Simulation summary

| compound | space group | case | theory | remark | result |
|---|---|---|---|---|---|
| two-dimensional WS$_2$ monolayer | - | recoil ejection of S from the surface, kick 25° from the outward normal at a random open azimuth to the S atom, which has 3 S-W bonds to the surface and is outermost, 1.39 nm² cell at 0 K | r2SCAN meta-GGA | not checked against measurements | unrelaxed binding energy of S (cost of removal as a neutral atom, all atoms fixed) 6.27 eV |
| aqueous conversion of [Cu(C5H7O2)(H2O)4]⁺ (octahedral, doublet, ligand bound by 2 carbonyl O) to [Cu(C5H7O2)(H2O)3]⁺ (square pyramidal, doublet, ligand bound by 2 carbonyl O) | - | balanced by liquid water; ligand, in any protonation state: acetylacetonate | LC-ωPBE-D3(BJ)/SMD//B3LYP-D4 with no outer waters | not checked against measurements | standard free energy change ΔG° at 25 °C -8.0 kJ/mol |
| gas-phase DI channel e⁻ + ScI$_2$(OH) → 2e⁻ + ScI(OH)⁺ + I | - | - | CCSD(T)//ωB97X-D3(BJ) | not checked against measurements | 0 K thermochemical threshold energy 10.32 eV |
| amorphous-phase AlN | - | one He atom, at the transition state in the bottleneck of one simulation cell, within a ring of 5 Al and 5 N, centered 1.12 Å from the nearest atom of the unperturbed glass, shortest contact He···N 2.02 Å | r²SCAN+rVV10 | a learned potential made the glass; bonds of the glass change | net atomic charge on He (Bader) -0.08 e; maximum displacement d$_{max}$ of any glass atom 1.06 Å; ΔE$_{strain}$ of the amorphous host 1.16 eV |
| Ti(CH$_3$)* → Ti(CH$_2$)* + H* on N/Ti-terminated TiN(100) | - | - | optB88-vdW//rev-vdW-DF2 | the same calculation in rev-vdW-DF2 missed its lab check; the program warned about an electronic state; the barrier may be too low, as DFT didn't follow the whole path; the top lies below the separated reactants or products | transition-state energy relative to the adsorbed reactant 0.62 eV |
| gaseous Fe(CO)3(PH3) | - | name: tricarbonyl(phosphine)iron | ωB97M-V//ωB97X-D3(BJ) | not checked against measurements; the double hybrid and the other functionals disagree; a ground state's spin is unsure | EA_adiab 1.32 eV |
| PtIn2 | Fm-3m | - | r²SCAN + Boltzmann transport with electron-phonon scattering | this method missed its lab check on Hall coefficients for a constant mean free path | ordinary low-field Hall coefficient R$_H$ at 295 K (negative for electrons) 1.58 ×10⁻¹⁰ m³/C; phonon-limited μ$_H$(295 K) 28 cm2/V·s |
| the gas-phase reaction TaF5(AsH3) → TaF5 + AsH3 | - | - | PBE0-D3(BJ) | not checked against measurements | bond strength as the dissociation enthalpy at T = 298 K 41.3 kJ/mol; ΔS(298 K, 1 bar) for the reaction 146 J/(mol K) |
| perovskite SrTiO$_3$ supercell of 8 formula units with 1 Ti replaced by Mg and another 2 by Nb | - | most stable configuration found, fully relaxed, P1 symmetry, pseudocubic a ≤ b ≤ c | DFT-LDA | not checked against measurements | a 3.866 Å; unit-cell dimension b 3.866 Å; c-axis lattice constant 3.931 Å; formula unit volume V$_{fu}$ 58.76 Å^3; average bond angle at the anions bridging octahedra 169.2 deg |
| gaseous RuF2(OH)⁻ | - | quintet, anion of: difluoro(hydroxo)ruthenium | ωB97M-V//ωB97X-D3(BJ) | a ground state's spin is unsure | triplet–quintet electronic energy gap, E(triplet) − E(quintet) 0.01 eV |
| amorphous SiBCN with 8% H (modelled as Si28B24N54C8H10) | - | one Ne atom, at one cell's bottleneck, in a ring of 4 Si, 3 B and 7 N atoms, centred 1.85 Å from the nearest atom of the undisturbed glass, closest contact Ne to N 2.25 Å | r²SCAN on r²SCAN+rVV10 geometries | not checked against measurements; the glass is a bond-switching model | permeation activation energy E$_P$ (maximum along the most favorable pathway through the glass, measured from the free gas) 1.73 eV; activation energy for diffusion, from the most stable site to the top of the easiest path through the glass 1.78 eV |
| α-calcium difluoride | - | calcium monovacancy next to the fluorine self-interstitial, charge -1, atom: Ca with 8 F at 2.22 to 2.74 Å, 3.7 Å from the defect | r²SCAN ΔSCF | such values missed their lab check, which had only other elements | Ca 2p BE shift vs. pristine crystal -0.44 eV; initial-state term of ΔE$_B$(Ca 2p) (defective minus perfect crystal) -0.40 eV; final-state relaxation contribution to the Ca 2p BE shift from the perfect-lattice value -0.04 eV |